Calculated properties

Formula, Space group, System, Functional, Remark, Result
BaLaSi₂, "Cmcm, No. 63", -, HSE06, doubtful: it includes the strain energy of another functional's geometry, E_form -0.7 eV per atom
TaCu4Zn5, P4/mmm, -, r²SCAN, -, density of states within about 0.4 eV of the Fermi energy 0.284 states/eV per atom
Cs₂NiPdC₄N₄Br₂, "I4/mmm, No. 139", -, r²SCAN, -, density ρ 3.654 g/cm³; average nearest-neighbor distance 1.849 Å; lattice parameter a 7.299 Å; lattice constant c 11.85 Å; mean bond length at the Ni site for 4-fold coordination 2.017 Å; mean bond length at the Pd site for 4-fold coordination 1.980 Å
Ca₂Pt₃InAl₄, "P4̄m2, No. 115", -, BEEF-vdW, -, density of states within about 0.4 eV of the Fermi energy 0.485 states/eV per atom
TiNi5Cu2, I4/mmm, "(100) surface, 3.6 Å film", PBEsol, -, work function φ 4.8 eV
Mn3Ru3ZnP4, P-6m2, -, vdW-DF2, -, density of states within about 0.4 eV of the Fermi energy 0.756 states/eV per atom; spin polarisation in the vicinity of the Fermi level -19.93 %; maximum spin magnetic moment on a single atom 2.294 μ_B
CuCd6InO8, P-42m, "Ga substituting for Cd (site 3 of 3), 1 in 12", r2SCAN+D4, doubtful, spin polarisation in the vicinity of the Fermi level -18.44 %
HfPdCu, -, "(110)-oriented film, thickness ≈ 7 Å", PBEsol, -, computed band gap 0.0 eV
IrCo (112̄0) surface, "P6̄m2, No. 187", 4.0 Å slab, r²SCAN, "doubtful: the run may have ended in a false, metastable or unconverged electronic or spin state", magnetization M 1.2 Bohr magnetons per atom
CsAgBr₂ (0 0 1) surface, "P4/nmm, No. 129", 10.1 Å slab, HSE06, -, average nearest-neighbor distance 2.989 Å; extent of the slab's atomic coordinates along the surface normal 7.355 Å; minimum distance between any two atoms 2.627 Å
Ta3NbCo4P4, Pm, -, SevenNet-l3i5 (machine-learned potential), -, compression modulus 242 GPa
TiAl₃, "C2/m, No. 12", "Nb dopant on a Ti site (Nb_{Ti}), 1 out of 9", MS-B86bl, doubtful: it includes the strain energy of another functional's geometry, substitutional energy 0.2 eV